formula; space group; functional; result
WNiB2; Pnma; r²SCAN; "reflectance (450 nm) 45 %; reflectance (550 nm) 50 %; reflectance (633 nm) 56 %; reflectance (650 nm) 57 %"
Cu2PtAl; I-4m2, no. 119; r²SCAN; states at the Fermi level 0.32 per eV per atom
ScTe (scandium monotelluride); Fm-3m, no. 225; r2SCAN+rVV10; states at Fermi level with spin-orbit coupling 0.73 per eV per atom
Y2Ir3Si; P6_3/mmc, no. 194; r²SCAN; "permittivity at 633 nm (ε1) 1.5; permittivity at 633 nm (ε2) 17"
CrPdAu6; P4/mmm, no. 123; r²SCAN; "mean Bader basin volume (Cr) 11.3 Å³; mean Bader basin volume (Pd) 15.5 Å³; mean Bader basin volume (Au) 18.2 Å³"
Ti6CuC4; Cmcm, no. 63; r²SCAN; "electrons per atom (filled shells, Ti 3d) 2.8; band centre from the Fermi level (filled shells, Ti 3d) -2.43 eV; electrons per atom (filled shells, Cu 3d) 9.6; band centre from the Fermi level (filled shells, Cu 3d) -3.68 eV; electrons per atom (filled shells, C 2p) 3.4; band centre from the Fermi level (filled shells, C 2p) -3.14 eV"
C24H34Cl2N4NiO4P2S4; P-1; r2SCAN+rVV10; "mean Bader charge (S) -0.59 e; mean Bader charge (Cl) -0.27 e"
Zr2CuZn16; R3m, no. 160; r²SCAN; "plasma frequency 3.91 eV; rms Fermi velocity 6.28 ×10⁵ m/s; resistivity times mean free path 21.1 ×10⁻¹⁶ Ω m²; lowest plasma frequency 3.86 eV; highest plasma frequency 4.01 eV; resistivity times mean free path along best axis 21.1 ×10⁻¹⁶ Ω m²"